| crystal | symmetry | theory | density of states within about 0.2 eV of the Fermi level [states/eV per atom] |
|---|---|---|---|
| molybdenum tin carbide (MoSn4C5) | P3m1 | r2SCAN+rVV10 | 0.253 |